Simulation summary

At the DFT (r2SCAN) level, Sc5Ga6 [Cmmm] shows an atomic volume of 19.6 Å³ per atom. According to DFT (r2SCAN), a hexagonal MnSr3N3(0001) slab [P63/m] has a surface energy γ of 0.67 J/m^2. At the hybrid DFT (HSE06) level, monoclinic W7Zr24NiN48 [Cm] shows a theoretical band gap E_g of 1.03 eV. According to DFT (r2SCAN), rhombohedral GaInMgO4 [R3m] has an incompressibility of 169 GPa. According to hybrid DFT (HSE06), orthorhombic FeBiRa2S5 [Pnma] has a theoretical E_g^dir of 2.35 eV and a theoretical E_g (with SOC) of 2.23 eV. According to r2SCAN+rVV10, PbTe3 [P4/mmm] has a density of 7.40 g/cm³, an energy relative to the most stable decomposition products of 63 meV atom⁻¹, a cohesive energy (E_coh) of 2.84 eV per atom and a DOS(E_F) of 0.34 per eV per atom. According to DFT (r2SCAN), a monoclinic Al2Ca5Si3O14(111) slab [C2/c] (remark: perhaps lowered by a distortion) has a surface energy γ of 1.32 J/m^2. According to HSE06 (on a learned potential's structures, which DFT didn't relax again where its forces were small, with any size correction from that potential's own relaxations, and in HSE06's lattice), orthorhombic GaBiO4 [Cmmm] (remark: here with no correction for the supercell's size) has a HSE06 hybrid-functional 3D percolation barrier for oxygen vacancy hopping of 1.80 eV.